Relaxed structures from a DFT study of the reaction InCl(g) → InCl* (adsorption of a growth species) on clean GaAs(001)-c(4×4)β

They can include metastable forms and reference structures, such as a clean host or a free molecule. Learned potentials proposed many of the starting structures, and made any amorphous part.

A slab (As38ClGa24H12In), relaxed in r2SCAN+rVV10 with the first 28 atoms held:
76
Lattice="11.2954 0 0 0 11.2954 0 0 0 27.5" pbc="T T F"
H 0.589 0.589 6
H 6.237 0.589 6
H 2.235 2.235 6
H 7.882 2.235 6
H 5.058 5.058 6
H 10.706 5.058 6
H 0.589 6.237 6
H 6.237 6.237 6
H 2.235 7.882 6
H 7.882 7.882 6
H 5.058 10.706 6
H 10.706 10.706 6
As 1.412 1.412 6.994
As 7.06 1.412 6.994
As 4.236 4.236 6.994
As 9.883 4.236 6.994
As 1.412 7.06 6.994
As 7.06 7.06 6.994
As 4.236 9.883 6.994
As 9.883 9.883 6.994
Ga 2.824 0 8.406
Ga 8.472 0 8.406
Ga 0 2.824 8.406
Ga 5.648 2.824 8.406
Ga 2.824 5.648 8.406
Ga 8.472 5.648 8.406
Ga 0 8.472 8.406
Ga 5.648 8.472 8.406
As 9.874 1.444 9.826
As 4.21 1.471 9.817
As 1.47 4.21 9.818
As 7.083 4.219 9.813
As 4.219 7.083 9.813
As 9.886 7.106 9.81
As 1.444 9.874 9.826
As 7.106 9.886 9.81
Ga 0.038 0.038 11.231
Ga 5.665 0.038 11.166
Ga 5.605 5.605 11.213
Ga 0.038 5.665 11.166
Ga 8.605 8.605 11.246
Ga 2.915 2.915 11.317
Ga 8.552 2.918 11.251
Ga 2.918 8.552 11.251
As 7.1 7.1 12.429
As 1.46 1.46 12.639
As 7.047 1.503 12.565
As 1.504 7.047 12.565
As 9.973 4.297 12.653
As 4.297 9.973 12.653
As 4.27 4.27 12.849
As 9.976 9.976 12.779
Ga 8.438 5.736 13.881
Ga 5.736 8.438 13.881
Ga 8.46 0.224 14.03
Ga 0.224 8.46 14.029
Ga 2.934 0.141 14.082
Ga 0.141 2.934 14.082
Ga 5.653 2.682 14.217
Ga 2.682 5.653 14.218
As 9.86 7.125 15.319
As 7.125 9.861 15.32
As 7.083 4.409 15.388
As 4.409 7.083 15.387
As 9.87 1.625 15.484
As 1.625 9.87 15.484
As 4.202 1.383 15.747
As 1.383 4.203 15.747
As 8.896 3.493 16.836
As 10.74 5.326 16.813
As 8.717 8.717 16.847
As 3.491 8.895 16.836
As 5.325 10.74 16.812
As 5.887 5.887 16.934
In 10.683 10.683 16.858
Cl 11.26 11.259 19.075

A slab (As38ClGa24H12In), relaxed in r2SCAN+rVV10 with the first 28 atoms held:
76
Lattice="11.2954 0 0 0 11.2954 0 0 0 27.5" pbc="T T F"
H 0.589 0.589 6
H 6.237 0.589 6
H 2.235 2.235 6
H 7.882 2.235 6
H 5.058 5.058 6
H 10.706 5.058 6
H 0.589 6.237 6
H 6.237 6.237 6
H 2.235 7.882 6
H 7.882 7.882 6
H 5.058 10.706 6
H 10.706 10.706 6
As 1.412 1.412 6.994
As 7.06 1.412 6.994
As 4.236 4.236 6.994
As 9.883 4.236 6.994
As 1.412 7.06 6.994
As 7.06 7.06 6.994
As 4.236 9.883 6.994
As 9.883 9.883 6.994
Ga 2.824 0 8.406
Ga 8.472 0 8.406
Ga 0 2.824 8.406
Ga 5.648 2.824 8.406
Ga 2.824 5.648 8.406
Ga 8.472 5.648 8.406
Ga 0 8.472 8.406
Ga 5.648 8.472 8.406
As 9.887 1.432 9.818
As 4.224 1.458 9.825
As 1.458 4.224 9.825
As 7.092 4.21 9.81
As 4.209 7.092 9.81
As 9.876 7.117 9.815
As 1.431 9.888 9.819
As 7.117 9.876 9.815
Ga 5.679 0.017 11.181
Ga 8.565 2.896 11.237
Ga 5.627 5.627 11.178
Ga 0.017 5.679 11.182
Ga 2.896 8.565 11.237
Ga 0.021 0.021 11.257
Ga 2.898 2.898 11.294
Ga 8.627 8.627 11.28
As 7.109 7.109 12.428
As 7.159 1.408 12.566
As 1.455 1.455 12.64
As 1.408 7.159 12.566
As 9.958 4.281 12.653
As 4.281 9.958 12.653
As 4.276 4.276 12.777
As 9.983 9.983 12.851
Ga 8.485 5.784 13.881
Ga 5.784 8.485 13.881
Ga 5.757 2.701 14.03
Ga 2.701 5.757 14.03
Ga 11.291 2.789 14.083
Ga 2.79 11.291 14.082
Ga 8.565 0.245 14.219
Ga 0.244 8.565 14.218
As 7.107 4.354 15.319
As 4.354 7.107 15.318
As 9.804 7.149 15.389
As 7.148 9.804 15.389
As 4.343 1.315 15.493
As 1.314 4.343 15.493
As 10.01 1.556 15.743
As 1.556 10.011 15.742
As 8.904 3.494 16.82
As 10.739 5.337 16.83
As 5.517 5.518 16.837
As 3.493 8.903 16.82
As 5.336 10.739 16.83
In 3.552 3.553 16.874
As 8.338 8.339 16.949
Cl 2.991 2.993 19.099

A slab (As38ClGa24H12In), relaxed in r2SCAN+rVV10 with the first 28 atoms held:
76
Lattice="11.2954 0 0 0 11.2954 0 0 0 27.5" pbc="T T F"
H 0.589 0.589 6
H 6.237 0.589 6
H 2.235 2.235 6
H 7.882 2.235 6
H 5.058 5.058 6
H 10.706 5.058 6
H 0.589 6.237 6
H 6.237 6.237 6
H 2.235 7.882 6
H 7.882 7.882 6
H 5.058 10.706 6
H 10.706 10.706 6
As 1.412 1.412 6.994
As 7.06 1.412 6.994
As 4.236 4.236 6.994
As 9.883 4.236 6.994
As 1.412 7.06 6.994
As 7.06 7.06 6.994
As 4.236 9.883 6.994
As 9.883 9.883 6.994
Ga 2.824 0 8.406
Ga 8.472 0 8.406
Ga 0 2.824 8.406
Ga 5.648 2.824 8.406
Ga 2.824 5.648 8.406
Ga 8.472 5.648 8.406
Ga 0 8.472 8.406
Ga 5.648 8.472 8.406
As 9.877 1.427 9.823
As 4.22 1.475 9.824
As 1.475 4.219 9.824
As 7.089 4.2 9.811
As 4.2 7.089 9.811
As 9.894 7.11 9.815
As 1.427 9.878 9.823
As 7.11 9.894 9.816
Ga 5.698 0.071 11.182
Ga 5.613 5.613 11.171
Ga 0.072 5.699 11.181
Ga 8.62 8.62 11.245
Ga 0.046 0.046 11.252
Ga 2.892 2.892 11.318
Ga 8.531 2.863 11.253
Ga 2.863 8.531 11.252
As 7.104 7.104 12.398
As 9.99 4.263 12.57
As 4.263 9.99 12.57
As 1.457 1.457 12.676
As 7.102 1.455 12.685
As 1.456 7.103 12.684
As 4.28 4.279 12.8
As 9.976 9.977 12.804
Ga 8.505 5.718 13.762
Ga 5.719 8.506 13.762
Ga 2.898 0.028 14.087
Ga 0.033 2.902 14.087
Ga 8.606 0.211 14.202
Ga 5.614 2.72 14.2
Ga 2.722 5.615 14.2
Ga 0.211 8.606 14.2
As 7.181 4.432 15.326
As 9.782 7.053 15.325
As 4.434 7.181 15.325
As 7.053 9.782 15.327
As 4.217 1.317 15.72
As 9.997 1.623 15.717
As 1.32 4.22 15.723
As 1.618 9.994 15.72
In 1.456 1.457 16.741
As 6.2 6.2 16.774
As 8.016 8.014 16.785
As 8.878 3.563 16.879
As 10.671 5.358 16.869
As 3.562 8.877 16.877
As 5.356 10.672 16.87
Cl 1.449 1.443 19.123

A slab (As38ClGa24H12In), relaxed in r2SCAN+rVV10 with the first 28 atoms held:
76
Lattice="11.2954 0 0 0 11.2954 0 0 0 27.5" pbc="T T F"
H 0.589 0.589 6
H 6.237 0.589 6
H 2.235 2.235 6
H 7.882 2.235 6
H 5.058 5.058 6
H 10.706 5.058 6
H 0.589 6.237 6
H 6.237 6.237 6
H 2.235 7.882 6
H 7.882 7.882 6
H 5.058 10.706 6
H 10.706 10.706 6
As 1.412 1.412 6.994
As 7.06 1.412 6.994
As 4.236 4.236 6.994
As 9.883 4.236 6.994
As 1.412 7.06 6.994
As 7.06 7.06 6.994
As 4.236 9.883 6.994
As 9.883 9.883 6.994
Ga 2.824 0 8.406
Ga 8.472 0 8.406
Ga 0 2.824 8.406
Ga 5.648 2.824 8.406
Ga 2.824 5.648 8.406
Ga 8.472 5.648 8.406
Ga 0 8.472 8.406
Ga 5.648 8.472 8.406
As 9.878 1.428 9.822
As 4.22 1.473 9.817
As 1.473 4.221 9.817
As 7.089 4.201 9.818
As 4.2 7.089 9.818
As 9.889 7.114 9.812
As 1.427 9.878 9.823
As 7.114 9.888 9.812
Ga 5.693 0.059 11.168
Ga 5.61 5.61 11.184
Ga 0.06 5.694 11.169
Ga 0.042 0.042 11.252
Ga 2.9 2.9 11.306
Ga 8.543 2.868 11.258
Ga 2.869 8.544 11.258
Ga 8.617 8.617 11.253
As 7.102 7.102 12.407
As 10.009 4.259 12.58
As 4.259 10.009 12.58
As 7.103 1.442 12.656
As 1.463 1.463 12.65
As 1.442 7.103 12.657
As 4.268 4.269 12.809
As 9.979 9.979 12.809
Ga 8.511 5.711 13.765
Ga 5.711 8.511 13.765
Ga 2.907 0.089 14.086
Ga 0.09 2.907 14.086
Ga 8.576 0.201 14.189
Ga 5.608 2.661 14.174
Ga 2.662 5.608 14.175
Ga 0.201 8.576 14.191
As 7.165 4.384 15.272
As 9.78 7.051 15.328
As 4.384 7.165 15.272
As 7.05 9.781 15.327
As 9.995 1.609 15.619
As 1.608 9.996 15.62
As 4.194 1.381 15.722
As 1.381 4.194 15.722
As 6.164 6.163 16.709
As 8.905 3.485 16.801
As 10.744 5.309 16.811
As 7.998 7.998 16.809
As 3.485 8.905 16.801
As 5.308 10.744 16.81
In 0.464 0.47 17.84
Cl 9.945 9.944 17.864

A slab (As38ClGa24H12In), relaxed in r2SCAN+rVV10 with the first 28 atoms held:
76
Lattice="11.2954 0 0 0 11.2954 0 0 0 27.5" pbc="T T F"
H 0.589 0.589 6
H 6.237 0.589 6
H 2.235 2.235 6
H 7.882 2.235 6
H 5.058 5.058 6
H 10.706 5.058 6
H 0.589 6.237 6
H 6.237 6.237 6
H 2.235 7.882 6
H 7.882 7.882 6
H 5.058 10.706 6
H 10.706 10.706 6
As 1.412 1.412 6.994
As 7.06 1.412 6.994
As 4.236 4.236 6.994
As 9.883 4.236 6.994
As 1.412 7.06 6.994
As 7.06 7.06 6.994
As 4.236 9.883 6.994
As 9.883 9.883 6.994
Ga 2.824 0 8.406
Ga 8.472 0 8.406
Ga 0 2.824 8.406
Ga 5.648 2.824 8.406
Ga 2.824 5.648 8.406
Ga 8.472 5.648 8.406
Ga 0 8.472 8.406
Ga 5.648 8.472 8.406
As 9.877 1.428 9.817
As 4.22 1.473 9.822
As 1.473 4.22 9.822
As 7.085 4.206 9.81
As 4.206 7.085 9.81
As 9.895 7.11 9.821
As 1.428 9.877 9.817
As 7.11 9.895 9.821
Ga 0.036 0.037 11.243
Ga 5.686 0.065 11.188
Ga 8.536 2.874 11.24
Ga 5.616 5.617 11.183
Ga 0.065 5.686 11.188
Ga 2.874 8.536 11.24
Ga 2.895 2.895 11.314
Ga 8.623 8.623 11.255
As 7.107 7.107 12.408
As 1.452 1.452 12.649
As 9.994 4.244 12.581
As 4.244 9.994 12.582
As 7.102 1.469 12.658
As 1.469 7.102 12.659
As 4.274 4.274 12.806
As 9.985 9.985 12.811
Ga 8.512 5.712 13.766
Ga 5.713 8.512 13.766
Ga 2.841 0.025 14.087
Ga 0.025 2.841 14.086
Ga 8.613 0.268 14.176
Ga 5.645 2.73 14.189
Ga 2.731 5.645 14.19
Ga 0.268 8.612 14.176
As 7.181 4.436 15.331
As 9.832 7.068 15.272
As 4.436 7.181 15.33
As 7.068 9.832 15.272
As 4.219 1.333 15.625
As 1.333 4.22 15.624
As 10.022 1.559 15.718
As 1.559 10.022 15.718
As 8.058 8.058 16.719
As 8.925 3.492 16.818
As 10.752 5.327 16.795
As 6.222 6.222 16.803
As 3.491 8.924 16.819
As 5.326 10.751 16.794
In 2.458 2.462 17.851
Cl 4.277 4.281 17.878

A slab (As38ClGa24H12In), relaxed in r2SCAN+rVV10 with the first 28 atoms held:
76
Lattice="11.2954 0 0 0 11.2954 0 0 0 27.5" pbc="T T F"
H 0.589 0.589 6
H 6.237 0.589 6
H 2.235 2.235 6
H 7.882 2.235 6
H 5.058 5.058 6
H 10.706 5.058 6
H 0.589 6.237 6
H 6.237 6.237 6
H 2.235 7.882 6
H 7.882 7.882 6
H 5.058 10.706 6
H 10.706 10.706 6
As 1.412 1.412 6.994
As 7.06 1.412 6.994
As 4.236 4.236 6.994
As 9.883 4.236 6.994
As 1.412 7.06 6.994
As 7.06 7.06 6.994
As 4.236 9.883 6.994
As 9.883 9.883 6.994
Ga 2.824 0 8.406
Ga 8.472 0 8.406
Ga 0 2.824 8.406
Ga 5.648 2.824 8.406
Ga 2.824 5.648 8.406
Ga 8.472 5.648 8.406
Ga 0 8.472 8.406
Ga 5.648 8.472 8.406
As 9.877 1.43 9.819
As 4.22 1.471 9.82
As 1.473 4.218 9.819
As 7.091 4.203 9.815
As 4.202 7.091 9.814
As 9.892 7.11 9.816
As 1.429 9.879 9.82
As 7.109 9.892 9.818
Ga 0.043 0.047 11.245
Ga 5.685 0.059 11.184
Ga 5.615 5.615 11.177
Ga 0.061 5.686 11.179
Ga 8.618 8.618 11.25
Ga 2.892 2.889 11.31
Ga 8.545 2.873 11.254
Ga 2.875 8.546 11.253
As 7.104 7.102 12.409
As 10.013 4.243 12.594
As 1.454 7.104 12.65
As 4.24 10.015 12.601
As 1.453 1.458 12.663
As 7.105 1.453 12.66
As 4.275 4.267 12.789
As 9.983 9.985 12.794
Ga 8.513 5.702 13.762
Ga 5.716 8.521 13.761
Ga 2.845 0.056 14.127
Ga 0.071 2.879 14.125
Ga 8.63 0.26 14.172
Ga 5.598 2.67 14.17
Ga 2.685 5.603 14.155
Ga 0.245 8.615 14.165
As 7.167 4.399 15.301
As 9.805 7.072 15.279
As 4.404 7.166 15.274
As 7.076 9.805 15.308
As 4.172 1.391 15.708
As 10.04 1.552 15.721
As 1.406 4.208 15.706
As 1.534 10.008 15.71
As 6.195 6.201 16.734
As 8.953 3.517 16.794
As 10.808 5.373 16.781
As 8.026 8.014 16.775
As 3.441 8.87 16.792
As 5.275 10.736 16.763
In 7.315 1.244 18.054
Cl 8.832 10.775 18.802

A slab (As38ClGa24H12In), relaxed in r2SCAN+rVV10 with the first 28 atoms held:
76
Lattice="11.2954 0 0 0 11.2954 0 0 0 27.5" pbc="T T F"
H 0.589 0.589 6
H 6.237 0.589 6
H 2.235 2.235 6
H 7.882 2.235 6
H 5.058 5.058 6
H 10.706 5.058 6
H 0.589 6.237 6
H 6.237 6.237 6
H 2.235 7.882 6
H 7.882 7.882 6
H 5.058 10.706 6
H 10.706 10.706 6
As 1.412 1.412 6.994
As 7.06 1.412 6.994
As 4.236 4.236 6.994
As 9.883 4.236 6.994
As 1.412 7.06 6.994
As 7.06 7.06 6.994
As 4.236 9.883 6.994
As 9.883 9.883 6.994
Ga 2.824 0 8.406
Ga 8.472 0 8.406
Ga 0 2.824 8.406
Ga 5.648 2.824 8.406
Ga 2.824 5.648 8.406
Ga 8.472 5.648 8.406
Ga 0 8.472 8.406
Ga 5.648 8.472 8.406
As 9.878 1.43 9.819
As 4.22 1.471 9.818
As 1.471 4.218 9.819
As 7.091 4.204 9.815
As 4.203 7.09 9.813
As 9.893 7.109 9.816
As 1.428 9.881 9.819
As 7.108 9.892 9.817
Ga 0.044 0.048 11.248
Ga 5.685 0.06 11.184
Ga 5.615 5.616 11.178
Ga 0.059 5.684 11.184
Ga 2.872 8.544 11.249
Ga 8.618 8.618 11.247
Ga 2.892 2.889 11.307
Ga 8.546 2.875 11.254
As 7.104 7.105 12.41
As 10.014 4.237 12.602
As 4.24 10.011 12.595
As 1.46 1.458 12.665
As 7.103 1.458 12.659
As 1.456 7.102 12.65
As 4.27 4.269 12.787
As 9.978 9.987 12.79
Ga 8.51 5.703 13.761
Ga 5.711 8.521 13.762
Ga 2.853 0.047 14.124
Ga 0.086 2.877 14.133
Ga 8.624 0.262 14.172
Ga 5.59 2.674 14.166
Ga 2.688 5.605 14.163
Ga 0.243 8.616 14.156
As 7.157 4.412 15.31
As 9.814 7.067 15.272
As 4.412 7.161 15.279
As 7.068 9.818 15.297
As 4.177 1.389 15.72
As 10.042 1.55 15.706
As 1.41 4.211 15.713
As 1.534 10.004 15.7
As 8.029 8.022 16.742
As 8.953 3.497 16.778
As 10.803 5.371 16.785
As 6.196 6.211 16.766
As 3.426 8.853 16.789
As 5.28 10.717 16.781
In 6.832 1.756 17.961
Cl 5.356 3.468 18.868
